First-principles data

## β-Si3N4(10-10) with 4.5 NH2 and 4.5 NH per nm², Cl atom (bonded to Si; one of 4 alike) of intact adsorbed SiCl4, coverage 0.76 per nm²
r2SCAN+rVV10 results
Cl–Si bond length: 2.17 angstrom
height relative to the topmost heavy atom of the surface before adsorption: 2.7 angstrom